First-principles data

Q: What does r2SCAN give for Ac2CrO6 [C2/c, monoclinic]?
A: The E(VB) − E(VB−1) is 0.00 eV.

Task: estimate the r2SCAN+rVV10 result for Lu2CI2 [P-3m1, trigonal].
Answer: E(VB) − E(VB−1) 0.00 eV

Q: What does r2SCAN+rVV10 give for C9H13N3O5 [P2_1, monoclinic]?
A: The E(VB) − E(VB−1) is 0.00 eV.

Q: What does r2SCAN give for tetragonal NaTaO3 [P4/mbm]?
A: The E(VB) − E(VB−1) is 0.00 eV.